Simulation summary

| Compound | Case | Theory | Remark | E(0/-1) − Ev, orthorhombic HfO2 [eV] | E(-1/-2) − Ev, orthorhombic HfO2 [eV] |
|---|---|---|---|---|---|
| V_O near the orthorhombic HfO2(100)/amorphous SiO2 interface | 3.0 Å into orthorhombic HfO2 from interface 1, site bonded to 4 Hf | r²SCAN | one site in one model; a metastable level in HSE06; the same calculation in HSE06 missed its lab check | 4.57 | 4.47 |